Simulation summary

r2SCAN meta-GGA predicts that an interstitial O2 molecule in amorphous In-Ga oxide (In:Ga = 1:5) (charge -1, as a superoxide ion, with O bonded to Ga at 2.21 Å, and O bonded to In at 2.27 Å) (remark: a learned potential made the glass) has an O–O bond distance of 1.320 Å, a harmonic wavenumber of the highest localised defect vibration (host immobilised) of 1186 cm-1 and a mean Bader charge on those oxygen atoms of -0.40 e.